Simulation summary

1. B at the Σ5 (001) twist grain boundary in bcc W, one solute atom per 1.00 nm²: GGA-PBEsol (remark: the same calculation in r2SCAN missed its lab check) energy change on moving the solute from an interstitial site in bulk W to the most stable segregation site -4.32 eV